{"compound": "TlScSe2", "space_group": "P63/mmc", "system": "temperature: 900, bands: hse06, carriers: electrons, doping: 19", "method": "AMSET without the carriers' screening of phonons (r2SCAN's bands fitted to HSE06's, with spin-orbit coupling)", "Seebeck coefficient calculated with AMSET at 900 K and an electron concentration of 10¹⁹ cm⁻³ [μV/K]": -549, "(S²σ)_max (n-type, T = 900 K, AMSET) [μW/(cm K²)]": 12.7, "n-type PF_max at 900 K (AMSET, best axis) [μW/(cm K²)]": 18.2, "best-to-worst-axis S²σ ratio at 900 K from AMSET, at the electron concentration that maximizes the best-axis S²σ": 9.1, "peak n-type ZT at 900 K with an assumed lattice thermal conductivity": 0.75}